Computed values

the polar Pca2₁ phase of Hf₀.₅Zr₀.₅O₂ doped with N on 6.25% of anion sites and compensated by vacancies on 3.12% of O sites (fully relaxed Hf₁₆Zr₁₆O₅₈N₄ supercell, one special quasi-random structure) was studied in HSE06 hybrid DFT (remark: not checked against measurements), where its calculated E_g (counting any defect levels) equals 4.70 eV.
Within DFT-LDA, monoclinic ZrO₂, space group P21/c, doped with strontium (3.12% of cation sites) and containing 1.56% compensating oxygen vacancies (in-plane lattice fixed to the polar phase's (001) plane at -1% biaxial strain, most stable orientation of this phase, one Zr₃₁SrO₆₃ special quasirandom structure) (remark: not checked against measurements) is found to have a calculated E_g (counting any defect levels) of 3.65 eV.
Within r2SCAN meta-GGA, layered hexagonal (held flat) GaN with Mg on 12.5% of the cation sites and compensating vacancies on 4.17% of the N sites (stress-free, one quasi-random Ga42Mg6N46 cell) (remark: the same calculation in HSE06 missed its lab check) is found to have a calculated E_g (counting any defect levels) of 0.36 eV.
vacancy-compensated Bi-doped Hf₀.₅Zr₀.₅O₂ in the antipolar Pbca structure, 12.5% Bi on cation sites, 3.12% V_O on O sites (fully relaxed Hf₁₄Zr₁₄Bi₄O₆₂ supercell, one special quasi-random structure) was studied in r2SCAN+rVV10 (remark: not checked against measurements), where its calculated E_g (counting any defect levels) equals 2.95 eV.
Within r2SCAN+rVV10, t-PbTiO₃, 180° domain wall, (100) wall plane (+2% epitaxial strain, polar axis along the film normal) (remark: not checked against measurements) is found to have a calculated E_g (of a single domain, on the supercell's k-mesh) of 2.02 eV, a calculated E_g (with the walls, on the supercell's k-mesh) of 2.21 eV, a VBM energy measured from the VBM of a single domain of -0.04 eV and a conduction band edge energy referenced to the single-domain conduction band edge of 0.15 eV.
monoclinic ZrO₂, space group P21/c, doped with barium (3.12% of cation sites) and containing 1.56% compensating oxygen vacancies (in-plane lattice fixed to the polar phase's (001) plane at +3% biaxial strain, most stable orientation of this phase, one Zr₃₁BaO₆₃ special quasirandom structure) was studied in r2SCAN meta-GGA (remark: not checked against measurements), where its calculated E_g (counting any defect levels) equals 4.17 eV.
tetragonal (P42/nmc) HfO2 with V on 6.25% of the cation sites and N on 3.12% of the anion sites (stress-free, one quasi-random Hf30V2O62N2 cell) was studied in HSE06 hybrid DFT (remark: not checked against measurements; the tetragonal cell is distorted, and is tetragonal only on average), where its calculated E_g (counting any defect levels) equals 4.23 eV.
Within DFT-LDA, nonpolar layered hexagonal ZnO with its layers kept flat and 50% of its cation sites taken by Mg in unbroken chains along c (Zn₂₄Mg₂₄O₄₈ supercell, cell shape and volume relaxed to zero stress) (remark: the same calculation in HSE06 missed its lab check) is found to have a calculated E_g (counting any defect levels) of 1.64 eV.